[LAK on r2SCAN geometries] a-InGaZnO4 cooled at a rate of 270 × 10¹² K/s, O atom (bonded to 2 In and 1 Zn; 3.73 Å from the defect) at interstitial H (charge +1; as a hydroxyl; nearest metals Zn at 2.4 Å, Zn at 2.6 Å, In at 2.7 Å, Ga at 3.0 Å and In at 3.0 Å) (remark: such values missed their lab check; a learned potential made the glass; includes a lasting rearrangement of the glass): electric quadrupole coupling constant C_Q of the O-17 nucleus = 3.35 MHz
[HSE06 on r2SCAN geometries] non-crystalline In–Ga–Zn oxide with [In]:[Ga]:[Zn] = 5:1:3, O atom (bonded to 1 In, 1 Ga and 2 Zn; to 1 Ga and 2 Zn without the defect; 2.50 Å from the defect) at interstitial H (charge -1; as H on metal; nearest metals Zn at 1.7 Å, Zn at 1.8 Å, Zn at 1.9 Å, In at 3.3 Å and In at 3.3 Å) (remark: such values missed their lab check; a learned potential made the glass; usually not the lowest form at this charge): electric quadrupole coupling constant C_Q of the O-17 nucleus = 3.18 MHz
[r2SCAN meta-GGA] non-crystalline In–Ga–Zn oxide with [In]:[Ga]:[Zn] = 10:1:1, O atom (bonded to 3 In; 3.88 Å from the defect) at interstitial H (charge +1; as a hydroxyl; nearest metals In at 2.5 Å, In at 2.6 Å, In at 2.6 Å, In at 2.9 Å and In at 3.1 Å) (remark: such values missed their lab check; a learned potential made the glass): electric quadrupole coupling constant C_Q of the O-17 nucleus = -4.44 MHz, quadrupolar asymmetry parameter ηQ = 0.81
[HSE06 on r2SCAN geometries] amorphous In-Ga-Zn oxide (In:Ga:Zn = 3:2:1), O atom (bonded to 2 In, 1 Ga and 1 Zn; to 1 In, 1 Ga and 1 Zn without the defect; 3.91 Å from the defect) at an O vacancy (charge 0; the missing O was bonded to 2 In and 2 Ga; nearest metals In at 1.9 Å, Ga at 2.2 Å, In at 2.3 Å, Ga at 2.4 Å and In at 2.9 Å) (remark: such values missed their lab check; a learned potential made the glass; the sign means little, as η is near 1): electric quadrupole coupling constant C_Q of the O-17 nucleus = 2.69 MHz